Calculated properties

GGA-PBEsol predicts that cubic O$_3$PbW [Pm-3m] (remark: without LO-TO splitting) has a top optical phonon of 578 cm⁻¹. PET-OMat-S+D3(BJ) (machine-learned potential) predicts that tetragonal Al$_3$As$_2$Sb [I-4m2] (ε$_{biax}$ = +1.5% in the (110) plane) has a mean lattice thermal conductivity at 300 K of 34.26 W/(m K), a lattice thermal conductivity across the c axis at 300 K of 39.07 W/(m K) and a mean lattice thermal conductivity at 300 K with a single isotope of each element of 34.67 W/(m K). PET-MAD-S 1.6 (machine-learned potential) predicts that tetragonal ordered AlAs$_{0.25}$Sb$_{0.75}$ [P-4m2] has an elastic constant C44 of 41.37 GPa, a Poisson's ratio (Hill average) of 0.260, a Vickers hardness (empirical estimate) of 4.680 GPa, a longitudinal speed of sound in a polycrystal of 4.836 km/s, a transverse speed of sound in a polycrystal of 2.752 km/s and an elastic Debye temperature of 300.6 K. r²SCAN predicts that tetragonal Cu$_3$PS$_4$ [I-42m] has a theoretical band gap of 1.25 eV.